DFT results

| compound | system | method | remark | avg. reaction energy, zero to current coverage [eV] |
|---|---|---|---|---|
| silver (111) surface, bare before adsorption, with 4.6 × 10¹⁴ S atoms/cm² adsorbed | reaction S(g) → S(surface), 0.86 nm² cell | r2SCAN+rVV10 | this method missed its lab check; a rebuilt layer, which a real surface needn't reach | -3.82 |